First-principles data

A surface Cu atom (bonded to 9 Cu, and to Cl of the adsorbate; level with the adsorbate-free surface's top heavy atom; one of 2 alike) beside intact adsorbed CCl4 on clean Cu(111) (adsorbed at a surface density of 1.14 × 10¹⁴ per cm²) was studied in r²SCAN+rVV10 (remark: at best metastable, as a reacted form is lower), where its shortest bond length Cu-Cu equals 2.50 Å, its longest bond length Cu-Cu equals 2.55 Å and its bond length Cu-Cl (to the adsorbate) equals 2.64 Å.